Q: What does r²SCAN give for CaO2 (Pna21) (-1% biaxial strain in the (001) plane) (remark: without LO-TO splitting)?
A: The highest optical phonon frequency at Γ is 890 1/cm.

Task: estimate the PBEsol result for AgZn2InSe4 (I-42m) (remark: without LO-TO splitting).
Answer: highest optical phonon frequency at Γ 219 1/cm

Q: What does r²SCAN give for Cd6SeS3Te2 (C2) (+1.2% shear strain between [100] and [010]) (remark: without LO-TO splitting)?
A: The highest optical phonon frequency at Γ is 266 1/cm.

Q: What does rVV10 give for NbWSSe3 (P3m1) (remark: without LO-TO splitting)?
A: The highest optical phonon frequency at Γ is 362 1/cm.

Task: estimate the SevenNet-l3i5 (machine-learned potential) result for W4Nb7Mo (I4/mmm) (remark: without LO-TO splitting).
Answer: highest optical phonon frequency at Γ 199 1/cm

Q: What does PBEsol give for Ag2GaInO4 (P-3m1) (remark: without LO-TO splitting)?
A: The highest optical phonon frequency at Γ is 659 1/cm.

Task: estimate the AM05 result for SrCuSeF (P4/nmm) (remark: without LO-TO splitting).
Answer: highest optical phonon frequency at Γ 297 1/cm

Task: estimate the r²SCAN result for TaW3 (P4/mmm) (remark: without LO-TO splitting).
Answer: highest optical phonon frequency at Γ 219 1/cm

Task: estimate the r²SCAN result for BAl2N3 (Cc) (+1% biaxial strain in the (100) plane) (remark: without LO-TO splitting).
Answer: highest optical phonon frequency at Γ 852 1/cm

Q: What does r2SCAN+D3(BJ) give for Sr2CdO2ClBr (I4mm) (remark: without LO-TO splitting)?
A: The highest optical phonon frequency at Γ is 582 1/cm.

Task: estimate the SevenNet-0 (machine-learned potential) result for TaZn3 (P4/mmm) (remark: doubtful: it relaxed to a cell whose proportions differ from the given one's by over 8%; without LO-TO splitting).
Answer: highest optical phonon frequency at Γ 206 1/cm

Task: estimate the PET-MAD-S 1.6 (machine-learned potential) result for RbClF (I4/mmm) (remark: without LO-TO splitting).
Answer: highest optical phonon frequency at Γ 439 1/cm

Q: What does r2SCAN+D3(BJ) give for Bi4Se4Br3Cl (Cm) (remark: without LO-TO splitting)?
A: The highest optical phonon frequency at Γ is 198 1/cm.

Task: estimate the HSE06 result for NaAgCdSnO4 (I-4) (remark: without LO-TO splitting).
Answer: highest optical phonon frequency at Γ 664 1/cm

Q: What does HSE12 give for BaOs2O6 (P-31m) (remark: without LO-TO splitting)?
A: The highest optical phonon frequency at Γ is 705 1/cm.

Q: What does r²SCAN give for Ga7P6Sb (R3m) (remark: without LO-TO splitting)?
A: The highest optical phonon frequency at Γ is 384 1/cm.